Computed values

compound, case, theory, remark, result
"methylated amorphous SiO2 (a model of SiOCH), with 2.8 Si-CH3 and 1.4 OH per nm²", "reaction C-H* + RuO4 → C-(RuO4·H)* at a full inhibitor layer of butyltrihydroxysilane (bound by Si(nBu)(OH)3 → SiC4H11O3* + H*; 2.8 per nm²), less one molecule per cell,, 1.45 nm² cell", r2SCAN+rVV10, one patch of a glass that a learned potential made; the slab may have a lower form, TS bond length of the reacting H–O pair 1.13 Å; TS bond length of the reacting O–C pair 2.36 Å; TS bond length of the reacting C–H pair 1.47 Å
Ge, "Na substitutional, under the most favourable growth conditions for the dopant, Δμ_Na = -0.42 eV and Δμ_Ge = 0 eV relative to the elemental phases", r2SCAN with HSE06 band edges, an unsure finite-size correction; not checked against measurements, "E_f(q = -1, EF = E_VBM) 3.50 eV; E_f(q = -2, EF = E_VBM) 4.21 eV; E_f(q = -3, EF = E_VBM) 4.70 eV; defect formation enthalpy with the Fermi energy at midgap 3.12 eV"
2H-WS2, Rh-for-W substitution, hybrid DFT (HSE06), -, "zero-phonon line (ZPL) for electron capture at q = 0 0.88 eV; reorganisation energy λ for electron capture by a centre of charge 0 0.14 eV; avg. phonon energy (e⁻ capture at q = 0) 20 meV; lower-bound estimate of the Huang–Rhys parameter S for electron trapping in charge state 0 6.8; classical electron capture barrier ΔEb (initial charge 0) 1.01 eV; Eem (radiative e⁻ capture, initial charge 0) 0.75 eV"
aqueous [VOCl(OH)3]²⁻, "distorted trigonal bipyramidal, doublet", ωB97M-V/SMD//B3LYP-D4 with no outer waters, -, ε_HOMO -8.620 eV; ε_LUMO (orbital may be diffuse) 0.869 eV; implicit-solvent free energy of solvation -872.3 kJ mol⁻¹; dipole moment relative to the centre of mass 3.64 D
CCHC(C)CHCCHC* → CHCCHC(C)CHC* + C* on Ru(10-11), -, RPBE//rev-vdW-DF2, not checked against measurements, reaction energy at infinite separation of the adsorbed species -0.08 eV
"Si-terminated C11b MoSi2(112) with a flat, clean surface", "cut with its top layer 0.65 Å above the next (Mo) layer, primitive surface cell", PBEsol + Boltzmann transport, the same calculation in r2SCAN missed its lab check on pure metals, "diffuse scattering fraction 1 - p (0 for specular scattering) 0.762; resistivity increase due to surface scattering times film thickness, per surface, for thick films, averaged over the direction of current flow 84.54 μΩ cm nm; dρ/d(1/t) per surface in the thick-film limit, J ∥ [11-1] 148.90 μΩ cm nm; dρ/d(1/t) per surface in the thick-film limit, J ∥ [1-10] 21.12 μΩ cm nm; complement of the specularity parameter, 1 - p, before structural relaxation (0 for specular scattering) 0.790; Δρ·d per surface, thick-film limit, p = 0 111.00 μΩ cm nm"
wurtzite-structure AlN containing 16.7 at.% calcium and 16.7 at.% zirconium relative to total cations, "(0001) film, 0% epitaxial strain, one Al32Ca8Zr8N48 SQS supercell", DFT (r2SCAN), the same calculation in r2SCAN+rVV10 missed its lab check, in-plane optical dielectric constant (perpendicular to c) 5.08; optical dielectric constant along the c-axis 5.23
"atomic F adsorbed on hydroxylated α-Al2O3(0001), with 15.3 bridging OH per nm²", areal density of adsorbates: 0.73 nm⁻², RPBE-D3//r2SCAN+rVV10, "not checked against measurements; at best metastable, as a reacted form is lower in r2SCAN+rVV10", adsorbate binding energy Eb (more negative = stronger binding) -1.48 eV; ΔE_ads relative to ½ F2(g) -0.50 eV
interstitial H in amorphous In-Ga-Zn oxide (In:Ga:Zn = 5:1:6), mean over samples, HISS, "a learned potential made the glass; not checked against measurements; some of its traps are shallow in r2SCAN, and may ionise in a larger cell", energy separation EC − ET for the +1/-1 transition between the lowest-energy sites of the two charge states -0.42 eV
"HfO2(-111) (monoclinic, clean surface)", "F atom (in F5W; bonded to W; F-W 1.86 Å; one of 2 alike) of reacted WF6 (split into F5W (on Hf and O) and F (on Hf)), adsorbed at an areal density of 0.76/nm²", r2SCAN ΔSCF on r2SCAN+rVV10 geometries, not checked against measurements; other products may be lower, chemical shift ΔEb of the fluorine 1s binding energy relative to fluorine bonded to tungsten in WF6 vapour -3.78 eV; initial-state contribution to the F 1s core-level shift relative to F bonded to W in gas-phase WF6 -2.42 eV; final-state contribution to the F 1s core-level shift relative to F bonded to W in gas-phase WF6 -1.36 eV
bare (111) face of copper, "HfCl4 adsorbed on a full inhibitor layer of butylphosphonic acid (bound by BuPO3H2 → PC4H10O3* + ½ H2; 5.4 per nm²), less one molecule per cell,, in-plane cell area 1.48 nm², pressure of the gas 10 Pa", transition-state theory on optB88-vdW//r2SCAN+rVV10, "not checked against measurements; the adsorbed precursor has a lower state, perhaps behind a barrier; the reference layer relaxed to a lower form; with estimated vibrations", "log10 of the equilibrium fractional coverage by the intact molecule at 250 °C, ignoring reactions -9.5"
reaction W((CH3)3CN)2(CH3NCH2)(N(CH3)2)* → W((CH3)3CN)2(N(CH3)2)* + CH3NCH2* on Si-terminated tetragonal WSi2(112), -, harmonic transition-state theory on rev-vdW-DF2, "this method missed its lab check on barriers; the surface itself rearranges; the barrier may be too low, as DFT didn't follow the whole path", log10 of the backward rate constant in site⁻¹ s⁻¹ at 300 °C and unit coverages 1.9